* Nb<sub>4</sub>CoSi (niobium cobalt silicide) [P4/mcc, no. 124], compare: mixture: RPBE against the same mixture relaxed again ΔE<sub>RPBE</sub> vs. competing-phase mixture 25 meV atom⁻¹
* intermetallic Sr<sub>3</sub>Hg<sub>3</sub>Sn<sub>2</sub> [Cmcm, no. 63], compare: mixture: RPBE against the same mixture relaxed again ΔE<sub>RPBE</sub> vs. competing-phase mixture 23 meV atom⁻¹
* Hf<sub>5</sub>BN<sub>4</sub> [I4/m, no. 87], compare: mixture: RPBE against the same mixture relaxed again ΔE<sub>RPBE</sub> vs. competing-phase mixture 1 meV atom⁻¹
* Y<sub>4</sub>AsTe<sub>3</sub> [Cmmm, no. 65], compare: mixture: RPBE against the same mixture relaxed again ΔE<sub>RPBE</sub> vs. competing-phase mixture 20 meV atom⁻¹
* intermetallic TiTaRu<sub>2</sub> [Fm-3m, no. 225], compare: mixture: RPBE against the same mixture relaxed again ΔE<sub>RPBE</sub> vs. competing-phase mixture 24 meV atom⁻¹